Calculated properties

r2SCAN+rVV10 run on trigonal CuBi3Te4Br2 [P31m] finished: net magnetic moment μ = 0.00 μB per atom
r2SCAN run on orthorhombic Zn4Rh5Lu [Cmmm] finished: net magnetic moment μ = 0.00 μB per atom
r2SCAN run on tetragonal Al4CuCoTa [P4/mmm] finished: net magnetic moment μ = 0.00 μB per atom
r2SCAN run on orthorhombic Fe2Ca3O5Cl2 [Fmm2] finished: net magnetic moment μ = 0.00 μB per atom
r2SCAN run on ScMoRe [Imma] finished: net magnetic moment μ = 0.00 μB per atom
PBE run on orthorhombic AlNaK2As2 [Ibam] finished: net magnetic moment μ = 0.00 μB per atom
r2SCAN run on Sr2HgO3 [Amm2] finished: net magnetic moment μ = 0.00 μB per atom
r2SCAN run on monoclinic Li4Sb2S7 [C2] finished: net magnetic moment μ = 0.00 μB per atom
r2SCAN+rVV10 run on orthorhombic Zn3Cu2Ni2Y12 [Immm] finished: net magnetic moment μ = 0.00 μB per atom
r2SCAN+rVV10 run on tetragonal AgCsBr2 [I-4m2] finished: net magnetic moment μ = 0.00 μB per atom
r2SCAN run on tetragonal ZnRu4LiP4 [P4/mmm] finished: net magnetic moment μ = 0.00 μB per atom
r2SCAN+D4 run on triclinic (C5H10PN)(CH2PN) [P1] finished: net magnetic moment μ = 0.00 μB per atom